First-principles data

formula; system; theory; remark; result
dried a-SiO₂ with strained, exposed Si atoms and 1.4 free OH groups per nm²; "N atom (in C9H24N3Zr; bonded to 2 C and Zr; N-C 1.44 to 1.45 Å, N-Zr 2.04 Å) of reacted Zr(NEtMe)4 (split into C9H24N3Zr (on O and Si) and C3H8N (on Si)), coverage 0.69 per nm²"; HSE06 ΔSCF on r²SCAN+rVV10 geometries; "not checked against measurements; one small patch, and a learned potential made the glass; the surface is metastable, as it has a lower form; other products may be lower"; ΔEB(N 1s) relative to N bound to 2 C and Zr in TEMAZr vapor 0.27 eV
amorphous Si3N4 with 4.3 NH2 and 4.3 NH per nm²; N atom (bonded to 2 C and Sn, and to Si of the surface) of intact adsorbed Sn(NMe2)4, coverage 0.86 per nm²; r²SCAN ΔSCF on r²SCAN+rVV10 geometries; "not checked against measurements; one small patch, and a learned potential made the glass; the surface is metastable, as it has a lower form; partly dissociated, with a bond stretched by over 18%; a bond of the surface opens"; "shift in N 1s binding energy from that of N bonded to 2 C and Sn in tetrakis(dimethylamido)tin(IV) vapour 0.23 eV; N 1s core-electron binding-energy shift excluding final-state relaxation, relative to N coordinated by 2 C and Sn in gas-phase Sn(NMe₂)₄ 1.35 eV; final-state (screening) part of the N 1s shift (relative to N bonded to 2 C and Sn in gaseous Sn(NMe2)4) -1.12 eV"